crystal	symmetry	case	method	remark	result
zinc-blende AlP	F-43m	C on Al's site, charge +1, no free-carrier scattering, 1e20 defects/cm³	PBEsol (partly with r2SCAN force constants) + T-matrix and Boltzmann transport	the same calculation in r2SCAN missed its lab check on dopants that give free carriers	lattice thermal conductivity at 300 K with defect scattering from the mass difference only 75.5 W/m·K
Rh + I system (two neutral atoms in free space)	-	lowest-lying state found, classical elastic scattering, repulsive part of the interaction, vs. relative kinetic energy	scalar-relativistic LDA	not checked against measurements	transport cross section at 100 eV 5.28 Å²; transport cross section at 300 eV 3.49 Å²; transport cross section at 1000 eV 1.96 Å²; transport cross section at 3000 eV 1.07 Å²